Calculations on oxygen vacancy in amorphous indium–gallium–zinc oxide (In:Ga:Zn atomic ratio 2:3:1) (32 sampled electron trap sites, EF at the CBM) with HSE06 (remark: a learned potential made the glass; not checked against measurements) yield a fraction of sites with stable charge state +2 of 56 % and a fraction of sites with stable charge state 0 of 44 %.

Calculations on an O vacancy in amorphous In-Ga-Zn oxide (In:Ga:Zn = 3:2:1) (32 sampled sites that can trap electrons, Fermi level at the conduction band minimum) with r²SCAN (remark: a learned potential made the glass; not checked against measurements) yield a fraction of sites with stable charge state +2 of 97 % and a fraction of sites with stable charge state 0 of 3 %.

With HSE06, we obtain for an O vacancy binding two H atoms in a-In2O3 (7 sampled electron trap sites, EF at the CBM) (remark: a learned potential made the glass; not checked against measurements) a fraction of sites with stable charge state +2 of 100 %.

Calculations on an O vacancy in amorphous InGaZnO4 (cooled at 270 K/ps) (24 sampled sites that can trap electrons, Fermi level at the conduction band minimum) with HSE06 (relaxed in HSE06) (remark: a learned potential made the glass; not checked against measurements) yield a fraction of sites with stable charge state +2 of 50 % and a fraction of sites with stable charge state 0 of 50 %.

With HSE06, we obtain for oxygen vacancy in amorphous indium–gallium–zinc oxide (In:Ga:Zn atomic ratio 3:1:1) (31 sampled electron trap sites, EF at the CBM) (remark: a learned potential made the glass; not checked against measurements) a fraction of sites with stable charge state +2 of 84 % and a fraction of sites with stable charge state 0 of 16 %.

With HSE06 (relaxed in HSE06), we obtain for a V_O+2H complex in a-InGaZnO (In:Ga:Zn = 2:1:2) (5 sampled electron trap sites, EF at the CBM) (remark: a learned potential made the glass; not checked against measurements) a fraction of sites with stable charge state +2 of 100 %.

Calculations on a doubly H-occupied O vacancy in amorphous indium gallium oxide (In/Ga = 3/1) (8 sampled electron trap sites, EF at the CBM) with HSE06 (relaxed in HSE06) (remark: a learned potential made the glass; not checked against measurements) yield a fraction of sites with stable charge state +2 of 100 %.

Calculations on a doubly H-occupied O vacancy in amorphous indium zinc oxide (In/Zn = 2/1) (8 sampled electron trap sites, EF at the CBM) with r²SCAN (remark: a learned potential made the glass; not checked against measurements) yield a fraction of sites with stable charge state +2 of 100 %.

With DD-PBE0, we obtain for V_O in amorphous In-Zn-O (In:Zn = 5:1 at. ratio) (21 sampled electron trap sites, EF at the CBM) (remark: a learned potential made the glass; not checked against measurements) a fraction of sites with stable charge state +2 of 71 % and a fraction of sites with stable charge state 0 of 29 %.

Calculations on oxygen vacancy in amorphous indium–gallium–zinc oxide (In:Ga:Zn atomic ratio 4:1:1) (23 sampled electron trap sites, EF at the CBM) with r²SCAN (remark: a learned potential made the glass; not checked against measurements) yield a fraction of sites with stable charge state +2 of 100 %.

Calculations on a V_O+2H complex in a-InGaZnO (In:Ga:Zn = 4:2:3) (6 sampled electron trap sites, EF at the CBM) with r²SCAN (remark: a learned potential made the glass; not checked against measurements) yield a fraction of sites with stable charge state +2 of 100 %.

With r²SCAN, we obtain for an O vacancy holding two H in amorphous In-Ga-Zn oxide (In:Ga:Zn = 1:2:1) (8 sampled sites that can trap electrons, Fermi level at the conduction band minimum) (remark: a learned potential made the glass; not checked against measurements) a fraction of sites with stable charge state +2 of 100 %.